{"compound": "trigonal Mn₂Ga₂Ge", "space_group": "P3̄m1", "method": "AM05", "net spin moment [μB per atom]": 0.7}